Computed values

We ran r2SCAN+rVV10 on Cr_In in zinc-blende InAs (No. 216) and found that its unpaired electrons (charge +1) is 2, its unpaired electrons (charge 0) is 3, its local moment on the Cr atom (charge +1, in its PAW sphere) is 2.69 μB and its local moment on the Cr atom (charge 0, in its PAW sphere) is 2.98 μB.

We ran r2SCAN+rVV10 on Cr_Al in In3AlAs4 (No. 215) (alloy with an ordered atomic arrangement) and found that its unpaired electrons (charge +1) is 2, its unpaired electrons (charge 0) is 3, its unpaired electrons (charge -1) is 4, its local moment on the Cr atom (charge +1, in its PAW sphere) is 2.57 μB, its local moment on the Cr atom (charge 0, in its PAW sphere) is 2.92 μB and its local moment on the Cr atom (charge -1, in its PAW sphere) is 3.27 μB.

We ran r2SCAN+rVV10 on Zr_Ge in orthorhombic GeSe (remark: the spin is unsure) and found that its unpaired electrons (charge +2) is 0.0, its unpaired electrons (charge +1) is 1 and its local moment on the Zr atom (charge +1, in its PAW sphere) is 0.55 μB.

We ran r2SCAN on C on N's site in YAl3N4 (Cm) (an ordered alloy, on the 2a site with 2 Al + 2 Y neighbours at a mean 1.99 Å) and found that its unpaired electrons (charge +3) is 0.0, its unpaired electrons (charge +2) is 1, its unpaired electrons (charge +1) is 0.0, its unpaired electrons (charge 0) is 1 and its unpaired electrons (charge -1) is 0.0.

We ran r2SCAN on B_O in A-type La2O3 (Wyckoff 1a site, coordinated by 6 La and 6 O, mean neighbour distance 2.94 Å) (remark: the spin is unsure) and found that its unpaired electrons (charge +5) is 0.0, its unpaired electrons (charge +1) is 2, its unpaired electrons (charge 0) is 3, its unpaired electrons (charge -1) is 2, its unpaired electrons (charge -2) is 1 and its unpaired electrons (charge -3) is 0.0.

When Nb_Zn in wurtzite ZnO is calculated with r2SCAN (remark: the spin is unsure), the unpaired electrons (charge +3) is 0.0 and the unpaired electrons (charge +2) is 1.

We ran r2SCAN on O on N's site in InAl7N8 (Cm) (an ordered alloy, on the 4b site with 3 Al + 1 In neighbours at a mean 1.92 Å) and found that its unpaired electrons (charge +1) is 0.0 and its unpaired electrons (charge 0) is 1.

We ran r2SCAN on In_Si in zinc-blende GeSi (No. 216) and found that its unpaired electrons (charge 0) is 1, its unpaired electrons (charge -1) is 0.0 and its local moment on the In atom (charge 0, in its PAW sphere) is 0.06 μB.

When Pd_i in sapphire (Al2O3) is calculated with r2SCAN (remark: the spin is unsure; a lower state may be missing; the guest may have taken a host atom's site), the unpaired electrons (charge +4) is 0.0, the unpaired electrons (charge +3) is 1 and the local moment on the Pd atom (charge +3, in its PAW sphere) is 0.61 μB.

When Ti on Si's site in beta-Si3N4 (P63/m) is calculated with r2SCAN (remark: the spin is unsure), the unpaired electrons (charge 0) is 0.0, the unpaired electrons (charge -1) is 1 and the local moment on the Ti atom (charge -1, in its PAW sphere) is 0.79 μB.

When C_Te in zinc-blende ZnTe is calculated with r2SCAN+rVV10, the unpaired electrons (charge 0) is 0.0, the unpaired electrons (charge -1) is 1, the unpaired electrons (charge -2) is 0.0 and the local moment on the C atom (charge -1, in its PAW sphere) is 0.08 μB.

When C_i in zinc-blende GaAs is calculated with r2SCAN (remark: the spin is unsure; a lower state may be missing), the unpaired electrons (charge +1) is 1, the unpaired electrons (charge -1) is 1, the local moment on the C atom (charge +1, in its PAW sphere) is 0.39 μB and the local moment on the C atom (charge -1, in its PAW sphere) is 0.38 μB.

We ran r2SCAN on Ta_Al in zinc-blende AlP (remark: the spin is unsure) and found that its unpaired electrons (charge +2) is 0.0, its unpaired electrons (charge +1) is 1, its unpaired electrons (charge 0) is 2, its local moment on the Ta atom (charge +1, in its PAW sphere) is 0.62 μB and its local moment on the Ta atom (charge 0, in its PAW sphere) is 1.14 μB.

When Cl_P in cubic BP is calculated with r2SCAN, the unpaired electrons (charge +2) is 0.0, the unpaired electrons (charge +1) is 1, the unpaired electrons (charge 0) is 0.0 and the local moment on the Cl atom (charge +1, in its PAW sphere) is 0.05 μB.

When Ca_Ge in GeSi3 (No. 115) (alloy with an ordered atomic arrangement) is calculated with r2SCAN, the unpaired electrons (charge +1) is 1, the unpaired electrons (charge 0) is 0.0, the unpaired electrons (charge -1) is 1 and the unpaired electrons (charge -2) is 0.0.

When As_i in h-BN is calculated with r2SCAN+rVV10 (remark: the spin is unsure; a lower state may be missing), the unpaired electrons (charge +3) is 0.0, the unpaired electrons (charge +2) is 1, the unpaired electrons (charge +1) is 2, the unpaired electrons (charge 0) is 1, the unpaired electrons (charge -1) is 0.0 and the unpaired electrons (charge -2) is 1.

When Se_C in zinc-blende SiC is calculated with r2SCAN, the unpaired electrons (charge +2) is 0.0, the unpaired electrons (charge +1) is 1 and the local moment on the Se atom (charge +1, in its PAW sphere) is 0.01 μB.

When interstitial W in HfSiO4 (I41/amd) is calculated with r2SCAN (remark: the spin is unsure; a lower state may be missing), the unpaired electrons (charge +6) is 0.0, the unpaired electrons (charge +5) is 1, the unpaired electrons (charge +3) is 3, the unpaired electrons (charge +2) is 2, the unpaired electrons (charge +1) is 1 and the unpaired electrons (charge 0) is 0.0.

When Sn_S in 1T-HfS2 is calculated with r2SCAN+rVV10 (remark: the spin is unsure), the unpaired electrons (charge +4) is 0.0 and the unpaired electrons (charge +2) is 2.

We ran r2SCAN on Fe_i in B-Ta2O5 (remark: a lower state may be missing) and found that its unpaired electrons (charge +5) is 3, its unpaired electrons (charge +3) is 5, its unpaired electrons (charge +2) is 4, its unpaired electrons (charge +1) is 3, its unpaired electrons (charge 0) is 2 and its local moment on the Fe atom (charge +5, in its PAW sphere) is 2.42 μB.

When Ni_i in sinoite (Si2ON2) is calculated with r2SCAN (remark: a lower state may be missing), the unpaired electrons (charge +2) is 2, the unpaired electrons (charge +1) is 1, the unpaired electrons (charge 0) is 0.0, the unpaired electrons (charge -1) is 1, the unpaired electrons (charge -2) is 0.0 and the local moment on the Ni atom (charge +2, in its PAW sphere) is 1.62 μB.

We ran r2SCAN+rVV10 on Cr_W in tungstenite (WS2) (No. 194) and found that its unpaired electrons (charge 0) is 0.0, its unpaired electrons (charge -1) is 1 and its local moment on the Cr atom (charge -1, in its PAW sphere) is 1.45 μB.

When Na_Zr in HfZrO4 (No. 4) (alloy with an ordered atomic arrangement) is calculated with r2SCAN (remark: the spin is unsure), the unpaired electrons (charge 0) is 1, the unpaired electrons (charge -1) is 0.0, the unpaired electrons (charge -2) is 1, the unpaired electrons (charge -3) is 0.0 and the local moment on the Na atom (charge 0, in its PAW sphere) is 0.00 μB.

We ran r2SCAN on O_i in GaAl7N8 (No. 8) (alloy with an ordered atomic arrangement) (remark: the spin is unsure; a lower state may be missing) and found that its unpaired electrons (charge +1) is 1, its unpaired electrons (charge 0) is 0.0, its unpaired electrons (charge -2) is 0.0 and its local moment on the O atom (charge +1, in its PAW sphere) is 0.09 μB.

When Mg_C in cubic diamond (C) is calculated with r2SCAN (remark: the spin is unsure), the unpaired electrons (charge 0) is 2, the unpaired electrons (charge -1) is 1, the unpaired electrons (charge -2) is 0.0, the local moment on the Mg atom (charge 0, in its PAW sphere) is 0.13 μB and the local moment on the Mg atom (charge -1, in its PAW sphere) is 0.06 μB.

When Ta_Y in YAG (Y3Al5O12) (No. 230) is calculated with r2SCAN (remark: the spin is unsure), the unpaired electrons (charge +2) is 0.0, the unpaired electrons (charge +1) is 1, the unpaired electrons (charge 0) is 2, the unpaired electrons (charge -1) is 1, the local moment on the Ta atom (charge +1, in its PAW sphere) is 0.73 μB and the local moment on the Ta atom (charge 0, in its PAW sphere) is 1.40 μB.

When Al_i in diamond cubic Si is calculated with r2SCAN (remark: the spin is unsure; a lower state may be missing), the unpaired electrons (charge +2) is 1, the unpaired electrons (charge +1) is 0.0 and the local moment on the Al atom (charge +2, in its PAW sphere) is 0.14 μB.

We ran r2SCAN on Sb_Pb in tetragonal PbTiO3 and found that its unpaired electrons (charge +3) is 0.0, its unpaired electrons (charge +1) is 0.0 and its unpaired electrons (charge 0) is 1.

We ran r2SCAN+rVV10 on Ta_In in ZB InP (remark: the spin is unsure) and found that its unpaired electrons (charge +2) is 0.0, its unpaired electrons (charge +1) is 1, its unpaired electrons (charge 0) is 2, its local moment on the Ta atom (charge +1, in its PAW sphere) is 0.57 μB and its local moment on the Ta atom (charge 0, in its PAW sphere) is 1.06 μB.

When Cu_i in monoclinic Ga2O3 is calculated with r2SCAN (remark: the spin is unsure; a lower state may be missing), the unpaired electrons (charge +3) is 2, the unpaired electrons (charge +2) is 1, the unpaired electrons (charge +1) is 0.0, the local moment on the Cu atom (charge +3, in its PAW sphere) is 0.91 μB and the local moment on the Cu atom (charge +2, in its PAW sphere) is 0.59 μB.

When B_Li in ferroelectric LiTaO3 is calculated with r2SCAN, the unpaired electrons (charge +2) is 0.0, the unpaired electrons (charge +1) is 1 and the unpaired electrons (charge 0) is 0.0.

When Na_Ga in cubic GaP is calculated with r2SCAN (remark: the spin is unsure), the unpaired electrons (charge 0) is 2, the unpaired electrons (charge -1) is 1, the unpaired electrons (charge -2) is 0.0 and the local moment on the Na atom (charge 0, in its PAW sphere) is 0.02 μB.